Computed values

With B3PW91, we obtain for rhombohedral Zn2GaAl3O8 (space group R-3m) (+2.4% equibiaxial strain in (0001), other strain components zero) a calculated bandgap of 5.34 eV.